DFT results

* NaLaHf2O6 [P4/mmm]: r²SCAN (remark: doubtful) mean electron mass 1.19 electron masses
* Cd4SSe2Te [Pmm2], at 2 GPa: GGA-PBEsol mean electron mass 0.06 electron masses
* Ca2CdO3 [P-3m1]: mBEEF mean electron mass 0.44 electron masses
* half-Heusler TiPtGe [F-43m]: r²SCAN mean electron mass 0.57 electron masses
* CaSnTeO6 [P312], +3% uniaxial strain along [1-100], other dimensions held: r²SCAN mean electron mass 0.41 electron masses
* Cd2LuSbO6 [C2/m]: mBJ mean electron mass 0.35 electron masses
* Li2HCl [R-3m], +3% biaxial strain in the (0001) plane, other dimensions held: vdW-DF-cx mean electron mass 0.50 electron masses
* RbTiPO5 [Pna21], at 2.5 GPa: TASK (remark: doubtful) mean electron mass 2.29 electron masses
* AuTlCl4 [C2/m]: LDA mean electron mass 0.95 electron masses
* CaIn2S4 [R3m]: r2SCAN+D3(BJ) mean electron mass 0.22 electron masses
* half-Heusler YNiSb: r²SCAN mean electron mass 0.75 electron masses
* KIF6 [R-3m]: LDA (remark: doubtful) mean electron mass 2.27 electron masses
* K3AsP2 [C2/c]: GGA-PBEsol mean electron mass 1.39 electron masses
* Na2ZnSnSe4 [I-42m], at 4 GPa: WC mean electron mass 0.39 electron masses
* YLuH2O2S2 [Pm], +2.4% biaxial strain in the (001) plane: TASK mean electron mass 1.41 electron masses
* CoNb2O6 [C2/m]: r²SCAN (remark: doubtful: the run may have ended in a false, metastable or unconverged electronic or spin state) mean electron mass 2.10 electron masses
* Mg2Cd8S6TeSe3 [Pm], at 2 GPa: TASK mean electron mass 0.22 electron masses
* Sr2ZnO3 [P-3m1]: rMS-RPBEl mean electron mass 0.34 electron masses
* KNbO3 [P4mm], +1.8% shear strain between [110] and [001]: LDA (remark: doubtful: the cells may differ in a second way, such as a distortion that only some of them made, so their differences needn't come from the stated change) mean electron mass 0.40 electron masses
* Li2HgSnS2Se2 [Fmm2]: BEEF-vdW mean electron mass 0.18 electron masses
* Ge4SeTe3 [Pm], +1.6% uniaxial strain along [100], other dimensions held: r²SCAN (remark: doubtful: the cells may differ in a second way, such as a distortion that only some of them made, so their differences needn't come from the stated change) mean electron mass 0.16 electron masses
* ZrSnS2Se2 [P3m1], +2.4% biaxial strain in the (0001) plane: r2SCAN+D3(BJ) mean electron mass 0.48 electron masses
* C10H6Te2 [P-1], at 0.5 GPa: r2SCAN+D3(BJ) mean electron mass 1.52 electron masses
* Sb4TeSe3Br4 [P3m1]: r2SCAN+D3(BJ) mean electron mass 0.31 electron masses
* Al2B4N3As3 [Amm2]: HSE06+D3(BJ) mean electron mass 0.42 electron masses
* Cs2CuAuCl6 [I4/mmm]: GGA-PBEsol (remark: doubtful) mean electron mass 0.22 electron masses
* Sr5PbS6 [P-31m]: GGA-PBEsol (remark: doubtful) mean electron mass 0.82 electron masses
* Ba2GeTe3 [P-3m1]: mBEEF mean electron mass 0.30 electron masses
* C12H6Te6 [C2/c]: PBEsol+D3(BJ) mean electron mass 1.34 electron masses
* zinc-blende BeSe [F-43m], -3% biaxial strain in the (111) plane: WC mean electron mass 0.33 electron masses
* CaHfN2 [P4/nmm]: HLE17 (remark: doubtful) mean electron mass 0.42 electron masses
* Al4ZrGeO10 [Amm2]: r²SCAN mean electron mass 0.56 electron masses